CuYF6 (R-3m, No. 166) by DFT (r2SCAN) → lowest zone-center optical phonon frequency (negative if imaginary) -102.6 cm⁻¹